Calculated properties

- GaAs (111)A (clean, 2x2 reconstruction), reaction SiH4(g) → SiH3* + H* (dissociative adsorption; SiH3 goes to the As atom and H to the Ga atom) at two bonded surface atoms (bare Ga and bare As), 1.66 nm² supercell: r2SCAN+rVV10 length of the newly formed Si-As bond in the product 2.36 angstrom, length of the newly formed H-Ga bond in the product 1.56 angstrom